Simulation summary

Task: estimate the LDA result for polar o-HfO₂ with 6.25% of the cations replaced by Nd and 1.56% of the O sites left vacant as compensation (cell and ions relaxed to zero stress, single Hf₃₀Nd₂O₆₃ SQS cell, single-domain state, 1 along the long axis, 3 along P measured from the fluorite phase) (remark: not checked against measurements).
Answer: elastic stiffness C11 396 GPa, elastic stiffness C22 387 GPa, elastic stiffness C33 378 GPa, elastic stiffness C23 132 GPa, elastic stiffness C13 130 GPa and elastic stiffness C12 161 GPa

Q: What does LDA give for ferroelectric Pca21-phase Hf₀.₅Zr₀.₅O₂ with uncompensated V_O (6.25% of O sites) (cell and ions relaxed to zero stress, single Hf₁₆Zr₁₆O₆₀ SQS cell, single-domain state, 1 along the long axis, 3 along P measured from the fluorite phase) (remark: not checked against measurements)?
A: The elastic stiffness C11 is 389 GPa, the elastic stiffness C22 is 368 GPa, the elastic stiffness C33 is 290 GPa, the elastic stiffness C23 is 118 GPa, the elastic stiffness C13 is 122 GPa and the elastic stiffness C12 is 169 GPa.

Task: estimate the HSE06 result for Sc-doped wurtzite AlN with Sc on 41.7% of cation sites (fully relaxed, single Al₂₈Sc₂₀N₄₈ SQS, single domain).
Answer: elastic stiffness C11 301 GPa, elastic stiffness C12 151 GPa, elastic stiffness C13 139 GPa, elastic stiffness C33 169 GPa and elastic stiffness C44 105 GPa

Task: estimate the r²SCAN+rVV10 result for Ce-doped polar orthorhombic ZrO₂ (Pca2₁) with Ce on 6.25% of cation sites (ε_biax = -3%, (111) film, one Zr₃₀Ce₂O₆₄ SQS, monodomain, axes: 1 long, 3 along P (P = 0 in fluorite)) (remark: not checked against measurements).
Answer: elastic stiffness C11 422 GPa, elastic stiffness C22 398 GPa, elastic stiffness C33 363 GPa, elastic stiffness C23 134 GPa, elastic stiffness C13 143 GPa and elastic stiffness C12 184 GPa

Task: estimate the r²SCAN result for polar orthorhombic (Pca21) HfO2 with In on 3.12% of the cation sites and Nb on 3.12% of the cation sites (stress-free, one quasi-random Hf30InNbO64 cell, single domain, axis 1 the long one and 3 along the polarization as counted from fluorite) (remark: not checked against measurements).
Answer: elastic stiffness C11 371 GPa, elastic stiffness C22 411 GPa, elastic stiffness C33 404 GPa, elastic stiffness C23 132 GPa, elastic stiffness C13 106 GPa and elastic stiffness C12 141 GPa

Q: What does PBEsol give for B-doped wurtzite GaN with B on 4.17% of cation sites (single-domain (0001) epitaxial film, -3% biaxial strain, alloy modeled by one Ga₄₆B₂N₄₈ SQS) (remark: not checked against measurements)?
A: The elastic stiffness C11 is 405 GPa, the elastic stiffness C12 is 176 GPa, the elastic stiffness C13 is 109 GPa, the elastic stiffness C33 is 456 GPa and the elastic stiffness C44 is 89 GPa.

Task: estimate the r²SCAN result for Gd,Ge-codoped polar orthorhombic (Pca2_1) ZrO₂ with Gd on 12.5% and Ge on 6.25% of the cation sites and compensating vacancies on 3.12% of the O sites (cell and ions relaxed to zero stress, single Zr₂₆Gd₄Ge₂O₆₂ SQS cell, single-domain state, 1 along the long axis, 3 along P measured from the fluorite phase) (remark: not checked against measurements; the polar phase is strongly distorted).
Answer: elastic stiffness C11 278 GPa, elastic stiffness C22 355 GPa, elastic stiffness C33 343 GPa, elastic stiffness C23 115 GPa, elastic stiffness C13 92 GPa and elastic stiffness C12 111 GPa

Task: estimate the r²SCAN+rVV10 result for Ge-doped polar orthorhombic Hf₀.₅Zr₀.₅O₂ (Pca2₁) with Ge on 6.25% of cation sites (ε_biax = +2%, (111) film, one Hf₁₅Zr₁₅Ge₂O₆₄ SQS, monodomain, axes: 1 long, 3 along P (P = 0 in fluorite)) (remark: not checked against measurements).
Answer: elastic stiffness C11 222 GPa, elastic stiffness C22 362 GPa, elastic stiffness C33 362 GPa, elastic stiffness C23 117 GPa, elastic stiffness C13 48 GPa and elastic stiffness C12 82 GPa

Task: estimate the LDA result for Y-doped wurtzite Al₀.₇₅Sc₀.₂₅N with Y on 2.08% of cation sites (fully relaxed, single Al₃₅Sc₁₂YN₄₈ SQS, single domain) (remark: not checked against measurements).
Answer: elastic stiffness C11 318 GPa, elastic stiffness C12 153 GPa, elastic stiffness C13 136 GPa, elastic stiffness C33 228 GPa and elastic stiffness C44 99 GPa

Q: What does r²SCAN give for polar orthorhombic (Pca21) ZrO2 with Lu on 12.5% of the cation sites and Ta on 12.5% of the cation sites (stress-free, one quasi-random Zr24Lu4Ta4O64 cell, single domain, axis 1 the long one and 3 along the polarization as counted from fluorite) (remark: not checked against measurements)?
A: The elastic stiffness C11 is 321 GPa, the elastic stiffness C22 is 374 GPa, the elastic stiffness C33 is 365 GPa, the elastic stiffness C23 is 121 GPa, the elastic stiffness C13 is 91 GPa and the elastic stiffness C12 is 122 GPa.

Task: estimate the HSE06 result for polar orthorhombic (Pca21) Hf0.5Zr0.5O2 with Al on 6.25% of the cation sites, Y on 6.25% of the cation sites and compensating vacancies on 3.12% of the O sites (stress-free, one quasi-random Hf14Zr14Al2Y2O62 cell, single domain, axis 1 the long one and 3 along the polarization as counted from fluorite) (remark: not checked against measurements).
Answer: elastic stiffness C11 304 GPa, elastic stiffness C22 384 GPa, elastic stiffness C33 382 GPa, elastic stiffness C23 130 GPa, elastic stiffness C13 106 GPa and elastic stiffness C12 136 GPa

Q: What does HSE06 give for wurtzite AlN:Zn (18.8% of cation sites) with compensating N vacancies (6.25% of N sites) (fully relaxed, single Al₃₉Zn₉N₄₅ SQS, single domain) (remark: not checked against measurements)?
A: The elastic stiffness C11 is 321 GPa, the elastic stiffness C12 is 122 GPa, the elastic stiffness C13 is 100 GPa, the elastic stiffness C33 is 303 GPa and the elastic stiffness C44 is 94 GPa.